SiO2 on Si(001), model 3, Si dangling bond (backed by three Si, a centre of the Pb family) with added NH2 near the interface, 0.9 Å into the Si from interface 1 | HISS (remark: one site in one model; shallow levels aren't counted; a lower structure may be missing) | defect charge stable across the Si bandgap: 0.00 e
O vacancy near the interfaces of HfO2 over SiO2 on Si(001), 0.2 Å into the Si from interface 4, the lower (001) face of Si against SiO2, at a site bonded to 2 Si | r2SCAN (remark: one site in one model; shallow levels aren't counted) | defect charge stable across the Si bandgap: 0.00 e
Si dangling bond (backed by two N and one O) with B in place of the Si near the interface of Si4O5N2 on Si(001), 4.1 Å into the amorphous Si4O5N2 from interface 1 | HSE06 (remark: one site in one model; shallow levels aren't counted) | defect charge stable across the Si bandgap: 0.00 e
substitutional P on a threefold-coordinated Si site with three Si neighbors near the HfO2/Si(001) interface, 0.6 Å into the Si from interface 1, the upper (001) face of Si against HfO2 | HISS (remark: one site in one model; shallow levels aren't counted) | defect charge stable across the Si bandgap: 0.00 e